Simulation summary

Ru4Zn2GaGe (P4/mmm), Al substituting for Ge, 1 in 4 by r2SCAN+D3(BJ) → DOS near E_F (about ±0.4 eV) 0.991 states/eV per atom
orthorhombic RuB2, vanadium substituting for ruthenium, 1-in-8 replacement by MS1 → DOS near E_F (about ±0.4 eV) 0.193 states/eV per atom
MnIr3Al2 (P4/mmm), tin substituting for aluminum, 1-in-8 replacement by v2-sregTM → DOS near E_F (about ±0.4 eV) 0.359 states/eV per atom, net spin magnetisation per cell 0.051 μB, highest spin moment of any atom 3.731 μB
Ti8CN3 (P-4m2), sulfur substituting for nitrogen (site 1 of 2), 1-in-6 replacement by LAK → DOS near E_F (about ±0.4 eV) 0.488 states/eV per atom
RhPtNi2Ge2 (P4mm), aluminum substituting for germanium (next to 4 Ni, 4 Pt and 1 Rh), with 12.5% aluminum by DFT (r2SCAN) → DOS near E_F (about ±0.4 eV) 0.531 states/eV per atom
CaNi6As4 (P-6m2), copper substituting for nickel (11-fold site), 1-in-18 replacement by hybrid DFT (HSE06) → DOS near E_F (about ±0.4 eV) 0.331 states/eV per atom
Co4Pt4Ni (I4/mmm), Ag substituting for Pt, 1 in 12 by DFT (PBEsol) → DOS near E_F (about ±0.4 eV) 1.064 states/eV per atom, spin polarization ratio near the Fermi energy -46.53 %, net spin magnetisation per cell 26.57 μB, highest spin moment of any atom 1.866 μB
LaAuBi2 (P4/nmm), Ag substituting for Au, 1 in 8 by hybrid DFT (HSE06) → DOS near E_F (about ±0.4 eV) 0.288 states/eV per atom
BaMg2Ag2Ga2 (R-3m), Al substituting for Ga, 1 in 8 by DFT (r2SCAN) → DOS near E_F (about ±0.4 eV) 0.510 states/eV per atom
Mg14NiSn (P-6m2), neutral vacant magnesium site (next to 10 Mg and 2 Ni), 32 atoms per supercell by HISS → DOS near E_F (about ±0.4 eV) 0.296 states/eV per atom
V5P3N (P63/mcm) by DFT (PBEsol) → DOS near E_F (about ±0.4 eV) 0.808 states/eV per atom
Ba2Bi (I4/mmm), tin substituting for bismuth, 1-in-10 replacement by r2SCAN+SOC (remark: doubtful: the average over energy may be far from the value at the Fermi level itself, and can even change the other way) → DOS near E_F (about ±0.4 eV) 0.457 states/eV per atom